Calculated properties

| Crystal | Case | Theory | Average Rh–N(amine) bond length [Å] | Average Rh–OH₂ bond length [Å] | Hydrogen-bond number NHB (donor: solute, acceptor: outer waters) | Number of HOH···solute hydrogen bonds from the outer waters |
|---|---|---|---|---|---|---|
| aqueous [Rh(C2H8N2)(H2O)4]³⁺ | octahedral, singlet, ligand bound by 2 amine N; ligand, in any protonation state: ethylenediamine | B3LYP-D4/C-PCM with 12 explicit outer waters | 2.038 | 2.080 | 8 | 2 |